gaseous MoCl3Br⁻, quartet, anion of: bromotrichloromolybdenum by PBE0-D3(BJ)//ωB97X-D3(BJ) (remark: the doublet is spin-contaminated, so the true gap may differ much) -> electronic energy of the doublet relative to the quartet 0.48 eV
gaseous WOI, name: iodooxotungsten by PBE0-D3(BJ)//ωB97X-D3(BJ) (remark: the doublet is spin-contaminated, so the true gap may differ much) -> electronic energy of the doublet relative to the quartet 0.58 eV
gaseous NbMe⁺, quartet, cation of: methylniobium by r2SCAN-D4//ωB97X-D3(BJ) (remark: the doublet is spin-contaminated, so the true gap may differ much) -> electronic energy of the doublet relative to the quartet 0.57 eV
gaseous PdOF, name: fluorooxopalladium by PBE0-D3(BJ)//ωB97X-D3(BJ) (remark: the doublet is spin-contaminated, so the true gap may differ much) -> electronic energy of the doublet relative to the quartet 0.26 eV